Task: estimate the rev-vdW-DF2//r2SCAN+rVV10 result for MoO2Cl2 adsorption on Ge(100)-2×1 with a single H on each atom of every dimer (coverage 0.78 per nm², reacted: its Mo on 1 Ge, 1 of its O on 1 Ge, inserted into a surface bond, and in the surface 1 Ge-Ge bond opened) (remark: not checked against measurements; other products may be lower).
Answer: reactive adsorption energy from the gas (negative if exothermic) -0.39 eV

Task: estimate the r2SCAN+rVV10 result for a Si dangling bond (backed by two Si and one O) near the interface of HfO2/nitrided SiO2 on Si(001) (0.4 Å into the Si from interface 4, the lower (001) face of Si against SiO2, total charge 0, reaction: Si• + H2 → Si-H + H) (remark: one path at one site in one model; the released atom ends up bonded, not free; more than one step, with one saddle converged; the same calculation in HSE06 missed its lab check).
Answer: forward barrier 0.96 eV